Calculated properties

compound	case	theory	remark	d_min(H–Al), adsorbate H to surface Al [angstrom]
H adatom on C-precovered, Al-terminated Al₃Ta(110) (9.3 C/nm²)	in-plane cell area 1.4 nm²	rev-vdW-DF2	the surface itself rearranges; the layer rearranges into a lower form than its reference; the layer has a lower arrangement that the search missed; the search may have missed a lower arrangement of the layer; may include a further rebuilding of the surface	1.78